Within DFT-r2SCAN, SrCuAgSiSSe3 [P1] (on the lattice of SrCuAgGeSSe3) (remark: without LO-TO splitting) is found to have a highest optical phonon frequency at Γ of 481 cm⁻¹.
Ag4Pb2S2Te3Se [P1, no. 1] (on the lattice of Ag4Sn2S2Te3Se) was studied in DFT-PBEsol (remark: without LO-TO splitting), where its highest optical phonon frequency at Γ equals 263 cm⁻¹.
Ru2AlSi [Fm-3m, no. 225] (+1% uniaxial strain along [110], other dimensions held) was studied in DFT-PBEsol (remark: without LO-TO splitting), where its highest optical phonon frequency at Γ equals 354 cm⁻¹.
HfPt2Si2 [I4/mmm, no. 139] (on the lattice of HfNi2Si2) was studied in DFT-PBEsol (remark: without LO-TO splitting), where its highest optical phonon frequency at Γ equals 787 cm⁻¹.
Within DFT-r2SCAN, Zn5STe4 [R3m, no. 160] (+2.25% shear strain between [11-20] and [0001]) (remark: without LO-TO splitting) is found to have a highest optical phonon frequency at Γ of 306 cm⁻¹.
Within rVV10, Nb3MoS8 [R3m, no. 160] (+3% biaxial strain in the (0001) plane) (remark: without LO-TO splitting) is found to have a highest optical phonon frequency at Γ of 366 cm⁻¹.
Within DFT-r2SCAN, In2Ga2PSb3 [Cm, no. 8] (at 1.5 GPa) (remark: without LO-TO splitting) is found to have a highest optical phonon frequency at Γ of 342 cm⁻¹.
Ba2Li [I4/mcm, no. 140] was studied in DFT-HSE06 (remark: without LO-TO splitting), where its highest optical phonon frequency at Γ equals 206 cm⁻¹.
AgBiSTe [R3m, no. 160] (on the lattice of NaBiSTe) was studied in DFT-PBEsol (remark: without LO-TO splitting), where its highest optical phonon frequency at Γ equals 182 cm⁻¹.
Within SG4, In2GaAsSb2 [P3m1, no. 156] (remark: without LO-TO splitting) is found to have a highest optical phonon frequency at Γ of 214 cm⁻¹.
moncheite (platinum ditelluride) (-0.5% uniaxial strain along [11-20]) was studied in DFT-r2SCAN (remark: without LO-TO splitting), where its highest optical phonon frequency at Γ equals 169 cm⁻¹.
Within DFT-r2SCAN, CdGaAsSe [R3m, no. 160] (remark: without LO-TO splitting) is found to have a highest optical phonon frequency at Γ of 245 cm⁻¹.
Within rVV10, AsOF [Pna2_1, no. 33] (+3% uniaxial strain along [001]) (remark: doubtful: it relaxed to a cell whose proportions differ from the given one's by over 8%; without LO-TO splitting) is found to have a highest optical phonon frequency at Γ of 728 cm⁻¹.
BiGaTe3 [Cmc2_1, no. 36] was studied in rVV10 (remark: without LO-TO splitting), where its highest optical phonon frequency at Γ equals 206 cm⁻¹.
Cd2Hg2SeS2Te [Pm, no. 6] (+1% uniaxial strain along [010]) was studied in SevenNet-l3i5 (machine-learned potential) (remark: without LO-TO splitting), where its highest optical phonon frequency at Γ equals 240 cm⁻¹.
Within DFT-PBEsol, Y10PN [P2/m, no. 10] (+3% biaxial strain in the (001) plane) (remark: without LO-TO splitting) is found to have a highest optical phonon frequency at Γ of 372 cm⁻¹.
RuAl2 [I4/mmm] was studied in MACE-MPA-0 (machine-learned potential) (remark: without LO-TO splitting), where its highest optical phonon frequency at Γ equals 419 cm⁻¹.
Within PET-OMat-S (machine-learned potential), AuAsTe4 [C2/m, no. 12] (at 6 GPa) (remark: without LO-TO splitting) is found to have a highest optical phonon frequency at Γ of 148 cm⁻¹.
In2AlGaB2N6 [P1, no. 1] was studied in DFT-PBEsol (remark: without LO-TO splitting), where its highest optical phonon frequency at Γ equals 1277 cm⁻¹.
BaCdCu2P2 [P-3m1] (on the lattice of BaMgCu2P2) was studied in DFT-PBEsol (remark: without LO-TO splitting), where its highest optical phonon frequency at Γ equals 272 cm⁻¹.
Within PET-OMAD-S+D3(BJ) (machine-learned potential), kesterite Cu2ZnGeS4 [I-4] (remark: without LO-TO splitting) is found to have a highest optical phonon frequency at Γ of 377 cm⁻¹.
Within PBE0, α-Al4SiC4 (remark: without LO-TO splitting) is found to have a highest optical phonon frequency at Γ of 930 cm⁻¹.
Within DFT-PBEsol, Zr3NbPd2 [P4/mmm, no. 123] (remark: without LO-TO splitting) is found to have a highest optical phonon frequency at Γ of 213 cm⁻¹.
Within DFT-r2SCAN, CsH2N [Cm, no. 8] (+2% biaxial strain in the (100) plane, other dimensions held) (remark: without LO-TO splitting) is found to have a highest optical phonon frequency at Γ of 3435 cm⁻¹.